At the optB88-vdW//rev-vdW-DF2 level, AlH₂(N(CH₃)₃)/RhAl(110) (Al/Rh termination) (remark: the same calculation in rev-vdW-DF2 missed its lab check) shows a formation energy (against Al(s), CH4(g), NH3(g) and H2(g)) of -0.21 eV. At the HSE06 on r2SCAN geometries level, a Zn atom (neighbours O at 1.89, 1.91 and 1.93 Å; nearest metal Ga at 2.97 Å; 2.3 Å from the defect) at an O vacancy (charge +1; the missing O was bonded to 1 Ga and 2 Zn; nearest metals Ga at 1.9 Å, Zn at 2.3 Å, Zn at 2.5 Å, Ga at 3.3 Å and Ga at 3.5 Å) in amorphous gallium zinc oxide with an atomic Ga:Zn ratio of 5:1 (remark: not checked against measurements; a learned potential made the glass; the isotropic part lacks core polarization; this form is never the stable one in HSE06) shows an isotropic ⁶⁷Zn hyperfine coupling of 27.1 MHz, a principal ⁶⁷Zn hyperfine value (smallest in size) of 24.3 MHz, a principal ⁶⁷Zn hyperfine value (middle in size) of 24.5 MHz and a principal ⁶⁷Zn hyperfine value (largest in size) of 32.4 MHz. At the scalar-relativistic MP2 level, the K + Cu system (two neutral atoms in free space) (lowest electronic state found, head-on collision, vs. center-of-mass energy) (remark: not checked against measurements) shows a distance of closest approach (at 1000 eV) of 0.508 Å and a distance of closest approach (at 3000 eV) of 0.3385 Å. According to DFT-HSE06, Cl on O's site in monoclinic ZrO2 (P21/c) (charge +2, spin 1/2, on the O site with 3 Zr at a mean 2.09 Å, about C1 symmetry, nucleus: Cl with 2 O at 2.40 to 2.60 Å and 4 Zr at 2.45 to 2.95 Å, part of the defect, 2.4 Å from the atom with the most spin) (remark: this charge is never the stable one; the isotropic part lacks core polarization; in a test radical the isotropic part was over 25% off the all-electron value) has a principal ³⁵Cl hyperfine value (smallest in size) of 16.3 MHz, a principal ³⁵Cl hyperfine value (middle in size) of 16.5 MHz and a principal ³⁵Cl hyperfine value (largest in size) of 114 MHz. At the PBE0-D3(BJ)/SMD//B3LYP-D4 with no outer waters and a literature proton hydration energy level, the aqueous half-reaction [Pt(OH)4(H2O)2] + 2 e⁻ ⇌ [Pt(OH)4]²⁻ + 2 H2O (remark: the same calculation in ωB97M-V/SMD missed its lab check; the method's mean absolute error on like measurements is 0.38 V) shows a standard reduction potential vs SHE of 0.32 V. At the r2SCAN+rVV10 level, a lone Pd ad-atom directly on TiN(100), with no layer in between (remark: the program warned about an electronic state) shows a distance to the nearest Ti atom (at the easiest hop's saddle) of 2.54 Å, a height above the clean surface's outermost atom (at the easiest hop's saddle) of 1.99 Å, a Bader charge (at the easiest hop's saddle) of -0.45 e and a magnitude of its Hirshfeld spin moment (at the easiest hop's saddle) of 0.00 μB. At the DFT-PBEsol level, interstitial S (Sᵢ) diffusion in wurtzite gallium mononitride (P6₃mc) (path: the lowest for long-range travel within one plane, charge 0) (remark: a rival form or path lies close; not checked against measurements) shows a migration volume (positive if pressure raises the barrier) of -0.5 Å³, a slope of the migration barrier with tensile biaxial strain in the (001) plane of -21 meV/%, a slope of the migration barrier with tensile strain under uniaxial stress along [100] (minimum over orientations) of -40 meV/% and a slope of the migration barrier with tensile strain under uniaxial stress along [100] (maximum over orientations) of 59 meV/%. According to ωB97M-V/C-PCM//B3LYP-D4, Ti–N bond scission by H₂SO₄(aq) in the Ti(OH)₃-NHTi(OH)₃ cluster model of an oxidized Ti nitride surface (3 extra explicit H2O, [preassociated etchant] = 1 M, via initial coordination of the entering group to the metal) (remark: this method missed its lab check; no saddle was found, so a constrained structure stands in for it; includes the metal's uptake of water; the metal may hold too few waters; forms with a further bridge, which can be much lower, were left out) has a Gibbs energy of the third transition state relative to the separated reactants (Ti-N breaks, 25 °C) of -81.7 kJ/mol. According to DFT-PBEsol, Hf₀.₅Zr₀.₅O₂:Sn (Pca2₁, Sn on 12.5% of cation sites) (cell relaxed to zero stress, single Hf₁₄Zr₁₄Sn₄O₆₄ SQS, all units switched together via the tetragonal structure) (remark: not checked against measurements; the tetragonal structure is no minimum here, so the path may pass by others) has a switching barrier of 52.1 meV per formula unit, an energy of the reversed state relative to the start, with the dopants left in place of 0.5 meV per formula unit and a spontaneous polarization (half the charge switched along c) of 50.5 μC/cm². At the r2SCAN on r2SCAN+rVV10 geometries level, an N atom (bonded to 2 C and Ta; one of 2 alike) of intact adsorbed Ta(NMe2)5 on bare Ru(0001) (coverage 0.99 per nm²) (remark: at best metastable, as a reacted form is lower; the hole is probably overscreened in this small cell; a charge-transfer final state, so the main line may lie higher) shows a Bader charge of N (with the core hole, counting its charge) of -1.17 e and an adsorbate's gain of Bader electrons with the core hole (which overstates the charge transfer) of 0.83. According to DFT-r2SCAN, F in an interstitial position in hafnium(III) nitride (Fm3̄m) (HF/H₂ atmosphere at 1 bar per gas, in the absence of compound formation) (remark: not checked against measurements) has a log10 of the solubility in F atoms per host atom (100 °C) of -43.5, a log10 of the solubility in F atoms per host atom (400 °C) of -26.5 and a log10 of the solubility in F atoms per host atom (800 °C) of -18.5. According to r2SCAN+rVV10, GaMe3 adsorbed on bare β-Si3N4(0001) (coverage 0.67 per nm², reacted: split into Ga (on N) and 3 × CH3 (on Si), 3 Ga-C bonds opened) (remark: not checked against measurements; the surface is metastable, as it has a lower form) has a reactive adsorption energy from the gas (negative if exothermic) of -7.08 eV. At the LAK on r2SCAN geometries level, a Ga atom (with a share of the trapped electrons; neighbours O at 1.84, 1.84 and 1.94 Å; nearest metal Ga at 2.60 Å; 2.92 Å from the defect) at an O vacancy holding one H (charge -1; as H on metal; the missing O was bonded to 1 In, 1 Ga and 1 Zn; nearest metals Zn at 2.0 Å, In at 2.1 Å, Ga at 2.2 Å, Ga at 2.6 Å and Ga at 2.9 Å) in amorphous InGaZnO4 (remark: such values missed their lab check; a learned potential made the glass; it may ionize in a larger cell; metals trap two of the electrons, and in HSE06 such forms are almost never as stable as charge +1) shows a quadrupole coupling C_Q of ⁷¹Ga of 26.6 MHz and a field-gradient asymmetry η of 0.79. At the r2SCAN ΔSCF on r2SCAN+rVV10 geometries level, a C atom (bonded to 2 F, and to O of the surface) of intact adsorbed CF2 on hydroxylated α-Al₂O₃(0001) surface with 15.3 bridging OH groups per nm² (at a coverage of 0.73/nm²) (remark: its lab check passed, but had no case like this) shows a core-level C 1s binding energy (from the vacuum level of the adsorbate-free surface, calibrated to one measured line) of 293.10 eV. At the DFT-r2SCAN level, LuPtSn (P-62m) shows a lattice constant a of 7.402 Å and a lattice constant c of 3.946 Å. Experiment gives it a = 7.382, c = 3.902 Å (Fe2P type). At the r2SCAN + Boltzmann transport with a constant mean free path level, Pt₂Al (Pnma) (r2SCAN-relaxed structure, b < a < c) (remark: this method missed its lab check; a component's sign depends on the scattering that is assumed; the bands' parts of the mean Hall coefficient nearly cancel, so unequal scattering could change even its sign) shows an ordinary weak-field Hall coefficient at 295 K (negative if electron-like) (field along a) of 1.20 ×10⁻¹⁰ m³/C, an ordinary weak-field Hall coefficient at 295 K (negative if electron-like) (field along b) of 2.64 ×10⁻¹⁰ m³/C, an ordinary weak-field Hall coefficient at 295 K (negative if electron-like) (field along c) of -0.614 ×10⁻¹⁰ m³/C and an ordinary weak-field Hall coefficient at 295 K (negative if electron-like) (averaged over directions) of 1.07 ×10⁻¹⁰ m³/C. At the PBE0-D3(BJ) level, gaseous [Ga(tBu)3]2 shows a dipole moment of 0.00 D, a HOMO energy of -6.32 eV, a computed HOMO-LUMO gap of 5.81 eV, a zero-point energy of 1906.5 kJ/mol, a standard entropy at 298 K of 948 J/(mol K) and a harmonic wavenumber of the strongest infrared band of 2997 cm-1. According to DFT-r2SCAN, an Er dopant on a Hf site in hafnium zirconate (P1̄) (alloy with ordered site occupancies) has a distance from the Er atom to its nearest neighbour, O (charge 0) of 2.15 Å and a displacement of the Er atom from the lattice site (charge 0) of 0.06 Å. According to DFT-r2SCAN, BaNi₂Ge₂ (I4/mmm) has a lattice constant a of 4.181 Å and a lattice constant c of 11.614 Å. At the B2GP-PLYP-D3(BJ)//ωB97X-D3(BJ) level, the gas-phase dissociation HfMe(NMe2)2 → HfMe(NMe2) + NMe2 (remark: not checked against measurements; the spin-orbit correction may lower a closed shell slightly too much) shows a bond dissociation energy at 0 K of 3.91 eV. At the ωB97M-V//ωB97X-D3(BJ) level, the gas-phase dissociation RuCl3(OH) → RuCl3 + OH (remark: not checked against measurements) shows a bond dissociation energy at 0 K of 2.59 eV. According to rev-vdW-DF2, Co(Me-amd) adsorbed on Al/Co-terminated CoAl(110) (Me-amd: N,N'-dimethylacetamidinate) (remark: this method missed its lab check) has a formation energy (against Co(s), CH4(g), NH3(g) and H2(g)) of 4.04 eV. According to HSE06//r2SCAN+rVV10, the reaction Cl(g) → Cl(surface) on clean InP(110) surface after uptake of 8.2 Cl atoms/nm² (surface unit cell of 1.47 nm²) (remark: r2SCAN+rVV10 missed its lab check on metals; a rebuilt layer, which a real surface needn't reach) has a mean reaction energy (from zero up to this coverage) of -2.87 eV. According to rev-vdW-DF2, a 4-atom Cu cluster on bare Si0.5Ge0.5(100), with buckled dimers (p(2×2)) (lowest total energy among the structures sampled, no cluster-surface reaction) (remark: the same calculation in r2SCAN+rVV10 missed its lab check; may include a change of the surface itself; an atom lies within the surface) has an energy to detach one atom as an isolated adatom of 0.86 eV. According to DFT-r2SCAN, an O atom (bonded to 1 Ga and 3 Zn; to 1 Ga and 2 Zn without the defect; 3.21 Å from the defect) at interstitial H (charge -1; as a hydroxyl; nearest metals Ga at 2.3 Å, Zn at 2.3 Å, Zn at 2.4 Å, Zn at 2.6 Å and Zn at 2.7 Å) in amorphous gallium zinc oxide with an atomic Ga:Zn ratio of 1:2 (remark: such values missed their lab check; a learned potential made the glass; metals trap two of the electrons, and in HSE06 such forms are almost never as stable as charge +1; includes a lasting rearrangement of the glass) has a quadrupole coupling C_Q of ¹⁷O of -3.18 MHz and a field-gradient asymmetry η of 0.29. According to ωB97X-D3(BJ), the product complex of the gas-phase reaction CoCp2 + Si(OH)(NH2)3 → Co(OSi(NH2)3)Cp + CpH (doublet; second reactant: a molecular model of a silanol on nitride; surface modeled: silicon nitride) has a Co-C distance (bond that the reaction breaks) of 3.58 Å, a Co-C Mayer bond order (bond that the reaction breaks) of 0.00, a H-O distance (bond that the reaction breaks) of 2.41 Å, a H-O Mayer bond order (bond that the reaction breaks) of 0.03, a Co-O distance (bond that the reaction forms) of 1.88 Å and a Co-O Mayer bond order (bond that the reaction forms) of 0.65. According to r2SCAN+rVV10, O₂/(2×2)-O/Ir(111) with a quarter monolayer of fcc-site O (0.98 intact molecules per nm²) has a shortest bond from adsorbate O to surface Ir of 1.99 Å and a largest change in O-O bond length on adsorption of 0.218 Å. According to HSE06 on r2SCAN geometries, a Ga atom (bonded to 4 O; 3.99 Å from the defect) at an O vacancy holding one H (charge +1; as H on metal; the missing O was bonded to 2 In and 1 Ga; nearest metals In at 2.1 Å, In at 2.1 Å, Ga at 2.8 Å, Zn at 3.7 Å and Ga at 3.9 Å) in amorphous In-Ga-Zn oxide (In:Ga:Zn = 2:1:1) (remark: such values missed their lab check; a learned potential made the glass; includes a lasting rearrangement of the glass) has a quadrupole coupling C_Q of ⁷¹Ga of 24.5 MHz. According to HSE06 ΔSCF on r2SCAN geometries, a H–H defect pair (Hᵢ–Hᵢ) in h-boron nitride (P6₃/mmc) (at the measured lattice, charge 0, atom: N with 3 B at 1.45 Å, 2.4 Å from the defect) (remark: such values missed their lab check) has a core-level N 1s binding-energy shift (relative to the perfect crystal) of -0.04 eV. At the r2SCAN+rVV10 level, La- and Nb-codoped o-Hf₀.₅Zr₀.₅O₂ (Pca2₁), La at 12.5% and Nb at 12.5% of the cation sublattice (0 GPa, Hf₁₂Zr₁₂La₄Nb₄O₆₄ quasirandom supercell, single configuration) (remark: not checked against measurements) shows a mean optical permittivity of 5.05. At the optB88-vdW//rev-vdW-DF2 level, SiH₂Cl* → SiHCl* + H* on Mo(111) (remark: the same calculation in rev-vdW-DF2 missed its lab check; only an estimate, as no saddle converged; a reactant or product has no intact minimum; further bonds break past the saddle) shows an activation barrier from the adsorbed reactant of 0.23 eV. At the DFT-HSE06 level, an adatom of Te on free-standing monolayer 2H-WTe2 (remark: not checked against measurements) shows a binding energy of the free neutral atom to the sheet (positive if bound) of 1.04 eV.